Simulation summary

| formula | space group | case | method | distance from Os to its farthest first-shell neighbor [Å] | (100) out-of-plane strain [%] |
|---|---|---|---|---|---|
| OsTlOCl4 | C2/m | +1% biaxial strain in the (100) plane | r2SCAN+rVV10 | 1.859 | -0.979 |